Calculated properties

When a neutral I-on-Br antisite in Cs2SnBr4I2 (I4/mmm) (36-atom cell, from the pure elements) is calculated with PBEsol, the E_f is 0.45 eV.

When a neutral I vacancy in paraelectric SbSI (Pnma) (24-atom cell, from the pure elements) is calculated with LDA (remark: doubtful: it includes the strain energy of another functional's geometry), the E_f is 2.32 eV.

When a neutral In vacancy in a sheet of InSbSSe2 (35-atom cell, from the pure elements) is calculated with HSE06 (remark: doubtful: it includes the strain energy of another functional's geometry), the E_f is 3.33 eV.

When a neutral Cu-on-Al antisite defect in Al₂CuTa (P4/mmm) (32-atom cell, from the pure elements) is calculated with r2SCAN, the E_f is 0.61 eV.

We ran PET-OMat-S (machine-learned potential) on a neutral As-on-Ta antisite defect in TaBa₂As₃ (Cmcm) (24-atom cell, from the pure elements) and found that its E_f is 2.40 eV.

We ran r2SCAN+SOC on a neutral H interstitial in La2ZnGa2 (C2/m) (30-atom cell, from the pure elements) (remark: doubtful: it includes the strain energy of another functional's geometry) and found that its E_f is -0.98 eV.

When neutral N in an interstitial position in Ir₇V (Fm3̄m) (32-atom cell, Ir-rich) is calculated with r2SCAN, the E_f is 2.17 eV.

We ran r2SCAN on neutral He in an interstitial position in AlAg₂AsS₄ (P1) (32-atom cell, from the pure elements) and found that its E_f is 0.56 eV.

When a neutral Mg-on-Y antisite in Mg5Y (R32) (24-atom cell, Mg-rich) is calculated with LAK (remark: doubtful: it includes the strain energy of another functional's geometry), the E_f is 0.05 eV.

We ran r2SCAN+SOC on a neutral Ag-on-Li antisite defect in Bi₂AgLiSe₄ (P2/m) (32-atom cell, from the pure elements) (remark: doubtful: it includes the strain energy of another functional's geometry) and found that its E_f is 1.93 eV.

We ran PBEsol on a neutral O vacancy in RaCoO6At (P312) (27-atom cell, from the pure elements) (remark: doubtful: the cell isn't fully relaxed) and found that its E_f is 1.28 eV.

When a neutral Pd vacancy (next to 2 In, 8 Pd and 2 W) in WPd6In (P4/mmm) (32-atom cell, from the pure elements) is calculated with LDA (remark: doubtful: it includes the strain energy of another functional's geometry), the E_f is 2.43 eV.

We ran PBEsol on a neutral Nb-on-Ta antisite defect in Nb₄Ta₂Si₅ (C2/c) (44-atom cell, from the pure elements) and found that its E_f is -0.16 eV.

We ran vdW-DF2 on a neutral Ag vacancy in CaAgBi (Cmc21) (24-atom cell, from the pure elements) (remark: doubtful: it includes the strain energy of another functional's geometry) and found that its E_f is -0.32 eV.

When a neutral Ga-on-In antisite defect (site 3 of 4) in Al₂GaIn₄N₇ (Cm) (28-atom cell, from the pure elements) is calculated with r2SCAN, the E_f is -1.03 eV.

We ran BEEF-vdW on a neutral Ga-on-Mg antisite defect in GaV₄MgC₂ (P6̄m2) (32-atom cell, from the pure elements) (remark: doubtful: it includes the strain energy of another functional's geometry) and found that its E_f is -1.25 eV.

We ran HSE06 on a neutral Al monovacancy in AlPtTa (F4̄3m) (24-atom cell, from the pure elements) (remark: doubtful: it includes the strain energy of another functional's geometry) and found that its E_f is 4.89 eV.

When a neutral Ge-on-Sb antisite in Sc2GeSb2Te7 (P-3m1) (36-atom cell, from the pure elements) is calculated with r2SCAN (remark: doubtful: it includes the strain energy of another functional's geometry), the E_f is 0.39 eV.

When a neutral Sc monovacancy in In₂Pd₅Sc (I4/mmm) (32-atom cell, from the pure elements) is calculated with r2SCAN, the E_f is 4.61 eV.

We ran PET-MAD-S 1.6 (machine-learned potential) on a neutral P vacancy in Ga3N2P (I-4m2) (30-atom cell, from the pure elements) and found that its E_f is 0.28 eV.

We ran MS-PBEl on a neutral Sn-on-Au antisite defect (next to 1 Ag, 6 In and 1 Sn) in Sn₃Au₅In₆Ag (P1) (30-atom cell, from the pure elements) (remark: doubtful: it includes the strain energy of another functional's geometry) and found that its E_f is 1.07 eV.

When a neutral Ag vacancy (next to 4 Ag and 6 Al) in YAg5Al7 (C2) (26-atom cell, from the pure elements) is calculated with HSE06 (remark: doubtful: it includes the strain energy of another functional's geometry), the E_f is 0.69 eV.

We ran PBEsol on a neutral Y vacancy (site 2 of 3) in Y5Sc3Sb8 (R-3m) (32-atom cell, from the pure elements) and found that its E_f is 4.67 eV.

When a neutral La monovacancy in Pd₂ScLa (P4/mmm) (32-atom cell, from the pure elements) is calculated with optPBE-vdW (remark: doubtful: it includes the strain energy of another functional's geometry), the E_f is 0.67 eV.

When a neutral Zn-on-Se antisite (site 1 of 2) in Cd5ZnS4Se2 (P3m1) (36-atom cell, from the pure elements) is calculated with HSE06 (remark: doubtful: it includes the strain energy of another functional's geometry), the E_f is 3.83 eV.

When a neutral Al-on-Ga antisite defect (site 1 of 5) in AlGa₅As₅Sb (Pm) (24-atom cell, from the pure elements) is calculated with HSE06 (remark: doubtful: it includes the strain energy of another functional's geometry), the E_f is -0.24 eV.

We ran HSE06 on a neutral Ga-on-Sc antisite defect in Ga₂Cu₂ScCa (P3̄m1) (36-atom cell, from the pure elements) (remark: doubtful: it includes the strain energy of another functional's geometry) and found that its E_f is 1.56 eV.

When a neutral Pt-on-Fe antisite defect (site 3 of 3) in PtCoFe₁₄ (Pm3̄m) (32-atom cell, from the pure elements) is calculated with PBEsol, the E_f is -0.06 eV.

When a neutral Ta monovacancy (next to 1 Nb and 7 W) in ordered Ta₀.₇₅Nb₀.₂₅W₂ (P3m1) (36-atom cell, from the pure elements) is calculated with PBEsol, the E_f is 4.10 eV.

When a neutral Li-on-Ru antisite defect in RuSr₂LiO₆ (Fm3̄m) (40-atom cell, from the pure elements) is calculated with PET-OMat-S (machine-learned potential), the E_f is 6.32 eV.

We ran rVV10 on a neutral S interstitial in GaAlSeS (P3m1) (36-atom cell, from the pure elements) and found that its E_f is 1.30 eV.

We ran HSE06+D3(BJ) on a neutral Zr vacancy in Hf2Zr2TaS10 (P-3m1) (45-atom cell, from the pure elements) (remark: doubtful: it includes the strain energy of another functional's geometry) and found that its E_f is 11.52 eV.